Compound	Space group	Functional	Remark	Result
BaRaS2	R-3m	DFT-r2SCAN	-	hole mass in the heaviest direction 1.04 mₑ; holes' distance to the next band at their edge 0.00 eV; least vertical distance from the electrons' band to the next, near its edge 2.78 eV; holes' least distance to the next band, among the states near their edge 0.00 eV
AlTeI	Pnnm	r2SCAN+rVV10	-	hole mass in the heaviest direction 7.57 mₑ; holes' distance to the next band at their edge 0.05 eV; electrons' least distance to the next band, among the states near their edge 0.00 eV; holes' least distance to the next band, among the states near their edge 0.00 eV; mean electron mass within the layers 0.27 mₑ
cubic caesium tin iodide	-	DFT-r2SCAN	-	hole mass in the heaviest direction 0.054 mₑ; holes' distance to the next band at their edge 2.00 eV
AlBe2AsSe2	Pmn21	r2SCAN+rVV10	or more	hole mass in the heaviest direction 50 mₑ
SnInCaH	P3m1	r2SCAN+rVV10	-	hole mass in the heaviest direction 0.53 mₑ; holes' distance to the next band at their edge 0.00 eV; electrons' least distance to the next band, among the states near their edge 0.60 eV; holes' least distance to the next band, among the states near their edge 0.00 eV; mean mass of the heavier carrier 0.22 mₑ; contrast between the electrons' and the holes' directions 1.4
GaAgTeSe	Pna21	r2SCAN+rVV10	-	hole mass in the heaviest direction 1.20 mₑ; holes' distance to the next band at their edge 0.17 eV; electrons' least distance to the next band, among the states near their edge 0.69 eV; holes' least distance to the next band, among the states near their edge 0.09 eV; distance from the electrons' edge to the other spin's 0.00 eV; distance from the holes' edge to the other spin's 0.00 eV
ZrCuSiAs-type MnLaAsO	-	DFT-r2SCAN	-	hole mass in the heaviest direction 13.1 mₑ; holes' distance to the next band at their edge 0.00 eV; electrons' least distance to the next band, among the states near their edge 0.00 eV; holes' least distance to the next band, among the states near their edge 0.00 eV
kesterite-type copper zinc silicon selenide	-	DFT-r2SCAN	-	hole mass in the heaviest direction 0.95 mₑ; holes' distance to the next band at their edge 0.08 eV; electrons' least distance to the next band, among the states near their edge 0.82 eV; holes' least distance to the next band, among the states near their edge 0.01 eV; distance from the electrons' edge to the other spin's 0.00 eV; distance from the holes' edge to the other spin's 0.00 eV
PbSnI4	P2/m	DFT-r2SCAN	-	hole mass in the heaviest direction 1.48 mₑ; holes' distance to the next band at their edge 1.03 eV; electrons' least distance to the next band, among the states near their edge 0.62 eV; holes' least distance to the next band, among the states near their edge 0.46 eV; distance from the electrons' edge to the other spin's 0.00 eV; distance from the holes' edge to the other spin's 0.00 eV
cubic zinc thioindate	-	r2SCAN+rVV10	-	hole mass in the heaviest direction 1.53 mₑ; holes' distance to the next band at their edge 0.50 eV; electrons' least distance to the next band, among the states near their edge 0.07 eV; holes' least distance to the next band, among the states near their edge 0.00 eV; mean mass of the heavier carrier 1.53 mₑ
LiYAg2P2	P-3m1	r2SCAN+rVV10	-	hole mass in the heaviest direction 0.765 mₑ; holes' distance to the next band at their edge 0.00 eV; limited density-of-states mass of the electrons 0.78 mₑ
InBr	Fm-3m	DFT-r2SCAN	-	hole mass in the heaviest direction 0.30 mₑ; holes' distance to the next band at their edge 2.82 eV; electrons' least distance to the next band, among the states near their edge 1.95 eV; holes' least distance to the next band, among the states near their edge 2.72 eV
AlSrSiH	P3m1	r2SCAN+rVV10	-	hole mass in the heaviest direction 0.69 mₑ; holes' distance to the next band at their edge 0.22 eV; electrons' least distance to the next band, among the states near their edge 1.39 eV; holes' least distance to the next band, among the states near their edge 0.16 eV
InMg2SbO6	R3	DFT-r2SCAN	-	hole mass in the heaviest direction 4.88 mₑ; holes' distance to the next band at their edge 0.18 eV; electrons' least distance to the next band, among the states near their edge 3.86 eV; holes' least distance to the next band, among the states near their edge 0.02 eV; distance from the electrons' edge to the other spin's 0.00 eV; distance from the holes' edge to the other spin's 0.00 eV
pyrargyrite (silver orthothioantimonite)	R3c	DFT-r2SCAN	-	hole mass in the heaviest direction 0.94 mₑ; holes' distance to the next band at their edge 1.26 eV; electrons' least distance to the next band, among the states near their edge 0.45 eV; holes' least distance to the next band, among the states near their edge 1.11 eV; mean mass of the heavier carrier 0.53 mₑ
GaFeCu2Te4	P-4m2	r2SCAN+rVV10	-	hole mass in the heaviest direction 3.71 mₑ; holes' distance to the next band at their edge 0.00 eV; electrons' least distance to the next band, among the states near their edge 0.04 eV; holes' least distance to the next band, among the states near their edge 0.00 eV
LuSI	R-3m	DFT-r2SCAN	-	hole mass in the heaviest direction 1.24 mₑ; density-of-states mass of the holes 0.88 mₑ; holes' distance to the next band at their edge 0.62 eV; holes' least distance to the next band, among the states near their edge 0.56 eV
cadmium indium selenide (CdIn2Se4)	P-42m	r2SCAN+rVV10	-	hole mass in the heaviest direction 1.24 mₑ; holes' distance to the next band at their edge 0.31 eV; electrons' least distance to the next band, among the states near their edge 1.34 eV; holes' least distance to the next band, among the states near their edge 0.00 eV; distance from the electrons' edge to the other spin's 0.00 eV; distance from the holes' edge to the other spin's 0.00 eV
SnRa3Se3S	Cmc21	r2SCAN+rVV10	-	hole mass in the heaviest direction 3.92 mₑ; holes' distance to the next band at their edge 0.36 eV; electrons' least distance to the next band, among the states near their edge 0.02 eV; holes' least distance to the next band, among the states near their edge 0.18 eV
Zn2HgSe2Br2	P-4m2	r2SCAN+rVV10	-	hole mass in the heaviest direction 4.77 mₑ; holes' distance to the next band at their edge 0.00 eV; electrons' least distance to the next band, among the states near their edge 2.12 eV; holes' least distance to the next band, among the states near their edge 0.00 eV; mean electron mass within the layers 0.18 mₑ
cubic caesium silver antimony chloride	-	r2SCAN+rVV10	-	hole mass in the heaviest direction 0.42 mₑ; holes' distance to the next band at their edge 1.27 eV; electrons' least distance to the next band, among the states near their edge 1.87 eV; holes' least distance to the next band, among the states near their edge 1.17 eV; greatest mass of either carrier in any direction 0.42 mₑ; greater of the two carriers' density-of-states masses 1.12 mₑ
SnSrBa	P4/nmm	r2SCAN+rVV10	-	hole mass in the heaviest direction 1.28 mₑ; holes' distance to the next band at their edge 0.00 eV; electrons' least distance to the next band, among the states near their edge 0.27 eV; holes' least distance to the next band, among the states near their edge 0.00 eV; mean mass of the heavier carrier 0.44 mₑ; contrast between the electrons' and the holes' directions 2.6
ordered GaAs0.75P0.25	P-43m	r2SCAN+rVV10	-	hole mass in the heaviest direction 0.37 mₑ; holes' distance to the next band at their edge 0.00 eV; electrons' least distance to the next band, among the states near their edge 0.16 eV; holes' least distance to the next band, among the states near their edge 0.00 eV; distance from the electrons' edge to the other spin's 0.00 eV; distance from the holes' edge to the other spin's 0.00 eV
TlOBr	C2/m	r2SCAN+rVV10	-	hole mass in the heaviest direction 15.156 mₑ; holes' distance to the next band at their edge 0.03 eV; mean electron mass within the layers 0.20 mₑ